r2SCAN run on LiNpO₂(PO₄) (#2) finished: total magnetic moment per atom = 0.1 Bohr magnetons per atom
r2SCAN run on HfNi₂Al₅ (#139) finished: real part of the dielectric constant at a wavelength of 633 nm = 2.7, Im(ε) at 633 nm = 21
r2SCAN run on Zr₆PtC₄ (#63) finished: interband imaginary permittivity ε″ at 0.5 eV = 51, interband imaginary permittivity ε″ at 0.75 eV = 47, interband imaginary permittivity ε″ at 1 eV = 39, interband imaginary permittivity ε″ at 1.25 eV = 26, interband imaginary permittivity ε″ at 1.5 eV = 21, interband imaginary permittivity ε″ at 2 eV = 12
r2SCAN run on Y₂CuGaGe₂ (#25) finished: mean atomic volume = 20 Å³ per atom
r2SCAN+rVV10 run on C₁₅H₁₄BrNO (#2) finished: hole eff. mass (2° from [101]) = 3.0 m_0, hole eff. mass (13° from [111̄]) = 9.8 m_0, hole eff. mass (6° from [11̄0]) = 18 m_0
r2SCAN shifted to the HSE06 gap run on RbBaScSi₃O₉ (#14) finished: refractive index at 589 nm at 12° to the c axis = 1.69, n (λ = 589 nm, E at 43° to a) = 1.69, refractive index along the b axis at 589 nm = 1.71
r2SCAN shifted to the HSE06 gap with spin–orbit coupling run on Bi2SiO5 (Cmc21) finished: long-wavelength limit of the optical refractive index n∞ = 2.15, optical dielectric constant = 4.63, real refractive index (589 nm) = 2.22, long-wavelength birefringence = 0.090, birefringence Δn at 589 nm = 0.101, V-number = 23
r2SCAN run on Ba2HfZrO6 (Fm-3m) finished: bulk modulus B = 167 GPa
r2SCAN run on KAgHfS₃ (#11) finished: E_hull = 8 meV/atom, cohesive energy of the solid = 4.53 eV atom⁻¹, density ρ = 4.97 g/cm3, formation energy with SOC = -1.369 eV atom⁻¹
r2SCAN run on Ba₅GaAl₅ (#187) finished: bulk modulus B = 28 GPa
r2SCAN+rVV10 run on Cs₃La₂SmS₆ (#12) finished: mean atomic volume = 32 Å³ per atom
r2SCAN run on LaRh₂As (#63) finished: bulk modulus B = 137 GPa